Calculated properties

Q: What does PBEsol on r²SCAN geometries give for vacancy-mediated Ir diffusion in tetragonal MoSi$_2$ [I4/mmm] (on Mo's site, paired with a vacancy of Mo) (remark: the same calculation in r2SCAN missed its lab check; may not be converged with the cell's size; an upper bound)?
A: The diffusion activation energy at constant vacancy concentration is 5.83 eV.